First-principles data

monoclinic Bi3AsTe3(0 1 0) surface in P21/m, 4.3 Å film by HSE06 hybrid DFT → calculated E_gap 0.77 eV
monoclinic AlGa3N2As2 in Cm by HISS+SOC → calculated E_gap 0.00 eV
tetragonal Co3Si(1 0 1) surface in I4/mcm, 8.0 Å film by r2SCAN meta-GGA → calculated E_gap 0.00 eV [experiment: bulk Co3Si (phase not stated): band gap = 0 eV (metallic, no gap)]
trigonal Pt2La2SbP in P3m1 by HSE06 hybrid DFT → calculated E_gap 0.00 eV